Crystal, Symmetry, Case, Method, Result, experiment
Sn2Ge3SSe4, "R3m, rhombohedral", -, PBEsol, lowest optical-branch frequency at the BZ center (negative for an imaginary mode) 41.73 cm-1, -
WO2, Fm-3m, -1% biaxial strain in the (001) plane, PET-MAD-S 1.6 (machine-learned potential), lowest optical-branch frequency at the BZ center (negative for an imaginary mode) 417.0 cm-1, -
Au3Cu, "I4/mmm, tetragonal", +2.4% biaxial strain in the (100) plane, PBEsol, lowest optical-branch frequency at the BZ center (negative for an imaginary mode) 77.80 cm-1, -
ZnS, P42/mnm, -, r2SCAN, lowest optical-branch frequency at the BZ center (negative for an imaginary mode) 30.31 cm-1; mean clamped-ion dielectric constant 5.163; average lattice thermal conductivity at 300 K 16.73 W/(m K); basal-plane (⊥ c) lattice thermal conductivity at T = 300 K 14.81 W/(m K); isotropic average of the lattice thermal conductivity tensor at 300 K in the absence of isotopic disorder 17.61 W/(m K); zero-frequency electronic refractive index (directional average) 2.272, "ZnS (phase not stated): electronic permittivity = 5.07 (300 K); ZnS (wurtzite, P63mc): thermal conductivity = 27 W/(m K) (in the basal plane); ZnS (zincblende, F-43m): thermal conductivity = 0.264 W/(cm K), or 26.4 W/(m K) (273 K); ZnS (β, cubic, F-43m): refractive index = 2.368 (single crystal, at 589 nm)"